Compound, Space group, System, Method, Remark, Result
N dangling bond (backed by three Ga) with added H near the interface of Al2SiO5 on GaN(0001), -, "interface 2 (Al2SiO5 on N-polar GaN(000-1)), 1.2 Å into the GaN", TASK, one site in one model; a lower structure may be missing; the same calculation in HSE06 missed its lab check, +1/0 CTL relative to the GaN VBM 0.23 eV
clean Cu(111) surface, -, "Mo atom (bonded to 2 O and 2 Cl, and to 2 Cu of the surface) of intact adsorbed MoO2Cl2, adsorbed at a surface density of 1.14 × 10¹⁴ per cm²", r2SCAN+rVV10, "partly dissociated, with a bond stretched by over 18%; at best metastable, as a reacted form is lower", "height along the surface normal, measured from the adsorbate-free slab's topmost heavy atom 2.2 Å"
clean Mo(110) surface, -, "surface Mo atom (bonded to H and 10 Mo, and to C of the adsorbate; level with the adsorbate-free surface's top heavy atom) beside intact adsorbed (benzene)(1,3-cyclohexadiene)ruthenium, adsorbed at a surface density of 0.89 × 10¹⁴ per cm²", r2SCAN ΔSCF on r2SCAN+rVV10 geometries, "its lab check passed, but had no case like this; partly dissociated, with a bond stretched by over 18%", binding energy Eb of the molybdenum 3d5/2 level with respect to the Fermi energy after calibration to one experimental line 227.80 eV; molybdenum 3d5/2 core-electron binding energy shift (ΔCEBE) from the same level in the substrate -0.10 eV; initial-state contribution to the substrate-referenced molybdenum 3d5/2 binding-energy shift 0.01 eV; ΔBE_final(Mo 3d5/2) vs. substrate peak -0.11 eV
W, Im-3m, [100] tensile deformation with full transverse and shear relaxation, r2SCAN, -, volume change at 15% tensile strain 5.1 %; volume change at 17.5% tensile strain 5.4 %; volume change at 20% tensile strain 5.3 %
diamond cubic Si, Fd-3m, "Zn on Si's site, charge 0, spin 1, about C3v symmetry, nucleus: Si with 4 Si at 2.33 to 2.36 Å, 3.95 Å from the atom with the most spin, mean of 3 alike", DD-PBE0 on HSE06 geometries, the ground state is unsure; sensitive to the k-mesh; the isotropic part lacks core polarization, isotropic part of the ²⁹Si hyperfine tensor 2.47 MHz; ²⁹Si dipolar hyperfine coupling T (A∥ = a_iso + 2T) -0.73 MHz
a free-standing (100) film of 6 cation layers cut from polar orthorhombic (Pca21) ZrO2, -, "polar axis c, with 2 × (O replaced by NH) on each face per 26 Å² cell", r2SCAN on r2SCAN+rVV10 geometries, not checked against measurements, "surface formation energy (mean of both faces, relative to the crystal and free NH3 and H2O at 0 K) 2.93 J/m²; energy with respect to the bulk monoclinic (P21/c) phase and isolated NH3 and H2O molecules at 0 K 835.3 meV per cation; relative energy of the parent bulk polymorph, referenced to bulk monoclinic P21/c 50.0 meV per cation; energy of reaction of the bare film with NH3 to release H2O, per O replaced by NH (exothermic if negative) 1.147 eV"
cubic TiSrO3, -, Sb_Ti center, r2SCAN, -, "shortest Sb–O bond length, q = +1 1.95 Å; antimony displacement from the lattice site in the +1 charge state 0.00 Å"
amorphous In2O3 containing one interstitial O2 molecule, -, "EF at CBM, vs. O2(g), site bordering a void, molecular O2 with S = 1 for q = 0, one O without metal bonds, the other with O–In bond length 2.62 Å", HISS, "a learned potential made the glass; not checked against measurements, and a related check on crystals missed; without dispersion; one site in one model", E^f (q = 0) 1.36 eV; E^f (q = -1) 0.94 eV; E^f (q = -2) -0.15 eV
amorphous In-Ga-Zn-O (In:Ga:Zn = 2:1:2), -, "In atom (bonded to 6 O; 3.59 Å from the defect) at an O vacancy holding two H (charge +2; as one H on metal and a hydroxyl; the missing O was bonded to 1 In, 1 Ga and 2 Zn; nearest metals Zn at 1.8 Å, Zn at 2.0 Å, Ga at 2.2 Å, In at 2.9 Å and Zn at 3.3 Å)", HSE06 on r2SCAN geometries, "such values missed their lab check, which had only other elements; a learned potential made the glass; the sign means little, as η is near 1", ¹¹⁵In nuclear quadrupole coupling constant (C_Q) 143 MHz
the reaction AlH3* + ScI3* → AlH3I* + ScI2* on Al/Sc-terminated Al3Sc(111), -, -, r2SCAN+rVV10//rev-vdW-DF2, this method puts whole depositions too far uphill; a pose with a barely broken bond is lower, ΔE_rxn (species adsorbed separately) 1.37 eV
O vacancy in amorphous In–Ga–Zn–O with a cation ratio In:Ga:Zn of 4:2:3, -, "N = 168 atoms, sample 3", HSE06 + transition-state theory with r2SCAN prefactors, a learned potential made the glass; not checked against measurements; corrected for the glass's own relaxation, "lg(D / cm² s⁻¹) at 100 °C, Fermi level at EC, with trapping at charge 0 -22.8; lg(D / cm² s⁻¹) at 200 °C, Fermi level at EC, with trapping at charge 0 -18.2; lg(D / cm² s⁻¹) at 300 °C, Fermi level at EC, with trapping at charge 0 -15.1; lg(D / cm² s⁻¹) at 400 °C, Fermi level at EC, with trapping at charge 0 -12.8"
amorphous In-Ga-Zn-O (In:Ga:Zn = 1:2:1), -, "Zn atom (with a share of the trapped electrons; neighbours O at 1.94, 1.96 and 2.12 Å; nearest metal In at 2.57 Å; 2.65 Å from the defect) at interstitial H (charge -1; as a hydroxyl; nearest metals Ga at 2.5 Å, Ga at 2.6 Å, Zn at 2.6 Å, In at 2.8 Å and Ga at 2.8 Å)", LAK on r2SCAN geometries, "such values missed their lab check; a learned potential made the glass; it may ionize in a larger cell; metals trap two of the electrons, and in HSE06 such forms are almost never as stable as charge +1; the sign means little, as η is near 1", zinc-67 quadrupolar coupling C_Q -14.3 MHz; asymmetry ηQ of the quadrupole coupling tensor 0.90
a-InGaZnO4 (cooling rate 270 K/ps), -, "O atom (bonded to 1 In and 2 Ga; 2.79 Å from the defect) at an O vacancy holding two H (charge +2; as one H on metal and a hydroxyl; the missing O was bonded to 2 Ga and 1 Zn; nearest metals Ga at 1.8 Å, Zn at 1.9 Å, Ga at 2.4 Å, In at 2.8 Å and Zn at 3.6 Å)", r2SCAN, such values missed their lab check; a learned potential made the glass; includes a lasting rearrangement of the glass, nuclear quadrupole coupling constant C_Q of ¹⁷O -3.89 MHz; asymmetry ηQ of the quadrupole coupling tensor 0.86
amorphous In-Zn oxide (In:Zn = 1:1), -, "O atom (bonded to 3 In and 1 Zn; 3.80 Å from the defect) at interstitial H (charge +1; as a hydroxyl; nearest metals In at 2.3 Å, Zn at 2.5 Å, In at 2.6 Å, In at 2.6 Å and In at 2.9 Å)", r2SCAN, "not checked against measurements; a learned potential made the glass; without the cell's charged background, about 0.2 eV higher per unit of positive charge; with the core hole its sign may differ", initial-state ΔBE(O 1s) vs. the O mean in the defect-free film -0.03 eV; initial-state O 1s core-level binding energy shift relative to the same atom in the defect-free structure 0.01 eV
amorphous SiO2 with 4.1 Si-CH3 per nm², -, "etch step (*O)3Si(CH3) + H2O(g) → (*O)2Si(CH3)(OH) + *OH (H2O breaking the Si-O back bond), at the Si that starts bonded to O at 1.62, O at 1.64, O at 1.67 and C at 1.85 Å, whose 1.62 Å bond breaks, 1.45 nm² cell", rev-vdW-DF2//r2SCAN+rVV10, r2SCAN+rVV10 missed its lab check on barriers; may include the release of crowding strain; one patch of a glass that a learned potential made; one site of one small amorphous model, ΔE‡ relative to the adsorbed reactants 1.37 eV; transition-state energy relative to the separated reactants 1.03 eV; reverse barrier 0.76 eV
HfO2, Pca2_1, "V_O–V_O complex, charge-state-specific ground-state geometry", r2SCAN, the pair may not be bound; a doubtful electronic state; not checked against measurements, "E(+1/+2) - E_VBM 2.94 eV; d(ET − EV)/dp, +2/+1 level -12 meV/GPa; rate of change with pressure of EC − ET for the (+2/+1) level 24 meV/GPa"